A neutral Al antisite on the Ni site in D019 trinickel aluminide (in the nickel-rich limit, using a cell of 24 atoms) was studied in hybrid DFT (HSE06) (remark: doubtful: it includes the strain energy of another functional's geometry), where its defect formation energy equals 0.82 eV.
A neutral Hg antisite on the Cd site (site 2 of 2) in Cd2HgZn3S6 (Pm, monoclinic) (24-atom supercell, referenced to the pure elements) was studied in hybrid DFT (HSE06), where its defect formation energy equals 1.07 eV.
Within DFT (r2SCAN), K3RbAuBr2Cl (Pm) is found to have a volume of 36.4 Å³ per atom.
U3Fe2Si7 (P2/m, monoclinic) was studied in DFT (r2SCAN) (remark: doubtful), where its density of states within about 0.4 eV of the Fermi level equals 0.820 states/eV per atom, its spin polarisation near the Fermi level equals 51.68 % and its largest spin moment on one atom equals 2.167 μB.